| Compound | Symmetry | Case | Method | V/N [Å³ per atom] |
|---|---|---|---|---|
| KCuMnF6 | P42/mmc | - | r²SCAN+U | 14.0 |
| ScS2 | Pnma | - | DFT (r2SCAN) | 21.9 |
| Ba2Sr4ReTc5O18 | I4/mmm | - | hybrid DFT (HSE06) | 12.6 |
| NbMn3Al8 | Pmmm | no spin | DFT (r2SCAN) | 13.8 |
| Ba2TaO5 | P-1 | - | DFT (r2SCAN) | 16.2 |
| Ti2CO2 | C2/m | - | r²SCAN+rVV10 | 11.5 |
| Mg3O2 | P-3m1 | - | DFT (r2SCAN) | 11.6 |
| VAs2O6 | P-31m | - | r²SCAN+U | 10.2 |